| crystal | symmetry | case | theory | result |
|---|---|---|---|---|
| BiTl₂Na | No. 225 | - | SevenNet-0 (machine-learned potential) | volume 31.6 Å³ per atom |
| wurtzite InAs | - | uniaxial [1-100] strain of +2%, laterally clamped | PET-OMAD-S (machine-learned potential) | strain energy 2.876 meV per atom; uniaxial tensile stress (negative in compression) 1.622 GPa |
| ordered Cd₀.₅Hg₀.₅Br₂ | No. 115 | (001) biaxial strain, ε = +0.75% | PBE+D3(BJ) | strain energy 0.168 meV per atom; half-trace of the in-plane stress tensor (compression negative) 0.129 GPa |
| Zr₂AlAgO₆ | No. 123 | - | PBE | volume 13.3 Å³ per atom |